r2SCAN gives MnTh2N4 (I4/mmm) an electrons per atom (filled shells, Mn 3d) of 5.0, a band centre from the valence band top (filled shells, Mn 3d) of -3.64 eV, an electrons per atom (filled shells, Th 6d) of 1.6, a band centre from the valence band top (filled shells, Th 6d) of -3.36 eV, an electrons per atom (filled shells, Th 5f) of 0.6 and a band centre from the valence band top (filled shells, Th 5f) of -2.20 eV.
r²SCAN+rVV10 predicts that HgRb6S4 (P63mc, No. 186) has a mean Bader basin volume (Rb) of 28.7 Å³, a mean Bader basin volume (Hg) of 24.2 Å³ and a mean Bader basin volume (S) of 38.5 Å³.
r2SCAN predicts that Al3Sr2 (Fdd2, No. 43) has a bulk modulus of 39 GPa.
r2SCAN gives AlO6RuSr2 (R-3m, No. 166) a hole mass (in the ab plane) of 3.5 m_e and a hole mass (along c) of 8.3 m_e.